We ran DFT-PBEsol on the (11-20) surface of α-LiGaO2 (R-3m) (7.3 Å film) and found that its ionization potential is 5.84 eV. We ran DFT-r2SCAN on a scandium-on-calcium substitution (Sc_Ca) in novgorodovaite (CaCH₂O₃Cl) (1 in every 4 substituted) and found that its total spin magnetic moment of the cell is 0.999 Bohr magnetons and its maximum atom-resolved spin moment is 0.154 Bohr magnetons. We ran DFT (LDA) on the (010) surface of monoclinic KO3Cl (P21/m) (11.2 Å film) and found that its electron affinity χ is 2.12 eV. We ran DFT-r2SCAN on Ag₂CuSn (010) (Pm, no. 6) (film thickness 6.9 Å) and found that its WF is 4.53 eV. When Cu₂AsBr (11-20) (P3m1, no. 156) (film thickness 5.3 Å) is calculated with RPBE (remark: doubtful: it includes the strain energy of another functional's geometry), the surface energy per unit area is -0.05 J/m². We ran DFT-PBEsol on Ni substituting for Co in TiNbCo3Al3 (R-3m) (1 in 12) and found that its density of states within about 0.4 eV of the Fermi energy is 0.738 states/eV per atom, its spin polarisation near the Fermi level is -0.36 % and its maximum atom-resolved spin moment is 0.189 Bohr magnetons. We ran PET-MAD-S 1.6 (machine-learned potential) on HfZr3Au6In6 (I-42m) and found that its Hill shear modulus is 30.76 GPa, its Hill-averaged Young's modulus is 83.69 GPa, its highest Gamma-point phonon wavenumber of the calculated cell is 202.2 cm-1 and its mixing energy relative to Zr₂Au₃In₃ and Hf₂Au₃In₃ in the P-4m2 structure is 3.899 meV/atom. When ZrN (10-10) (P6₃/mmc, no. 194) (film thickness 5.5 Å) is calculated with DFT-PBE, the WF is 3.37 eV. In the lab, ZrN (Fm-3m) shows a work function of 3.9 eV. We ran DFT (LDA) on a neutral Al vacancy (site 1 of 4) in Al4N3P (Pm) (under +1.5% of biaxial strain in the (001) plane (on the ordered crystal's own axes), 32-atom cell) (remark: doubtful: the moment doesn't fit the electron count, so bands are partly filled on this k-mesh) and found that its total spin magnetic moment of the cell is 0.778 Bohr magnetons and its maximum atom-resolved spin moment is 0.102 Bohr magnetons. When rock-salt SrSe (110) (Fm-3m, no. 225) (film thickness 11.0 Å) is calculated with HSE06@PBE, the calculated E_gap is 2.59 eV. When bulk SrSe (NaCl type, Fm-3m) is measured, the optical gap is 3.73 eV (300 K, absorption edge). When a carbon-on-nitrogen substitution (C_N) (next to 2 Al and 4 Sc) in YSc₂AlN₄ (Pmmm, no. 47) (1 in every 16 substituted) is calculated with DFT-PBEsol (remark: doubtful: it includes the strain energy of another functional's geometry), the substitution energy is 4.17 eV. When LiBSe₂ (11-20) (P3m1, no. 156) (film thickness 7.0 Å) is calculated with DFT (LDA), the ⟨d_NN⟩ is 2.065 Å, the film thickness (nucleus to nucleus) is 6.603 Å and the minimum interatomic distance is 1.870 Å.